Simulation summary

the La-Mg-Bi compound La2MgBi4 (#115) was studied in r2SCAN+rVV10, where its bulk modulus equals 48 GPa.
RhPd2Pt2 (C2/m) was studied in r2SCAN meta-GGA, where its bulk modulus equals 221 GPa.
Within r2SCAN meta-GGA, Nd5Fe2B6 (R-3m) is found to have a bulk modulus of 77 GPa.
CaLaPd2Pt6B2 (#191) was studied in r2SCAN meta-GGA, where its bulk modulus equals 176 GPa.
BaSrAuGeSi2 (#69) was studied in r2SCAN meta-GGA, where its bulk modulus equals 63 GPa.
Ag6SnTe4 (silver tin telluride) (#42) was studied in r2SCAN+rVV10, where its bulk modulus equals 52 GPa.
the Hf-Zn-In compound HfZnIn2 (#123) was studied in r2SCAN meta-GGA, where its bulk modulus equals 96 GPa.
the Sc-Pt-Zn compound Sc5Pt4Zn (#123) was studied in r2SCAN meta-GGA, where its bulk modulus equals 132 GPa.
Within r2SCAN meta-GGA, MgTaZn2 (P4/mmm) is found to have a bulk modulus of 103 GPa.
the Sr-Cu-Ga compound Sr4Cu3Ga (#25) was studied in r2SCAN meta-GGA, where its bulk modulus equals 29 GPa.
antimony selenobromide (#62) was studied in r2SCAN+rVV10, where its bulk modulus equals 22 GPa.
Within r2SCAN meta-GGA, Fe7Ga3 (C2/m) is found to have a bulk modulus of 152 GPa.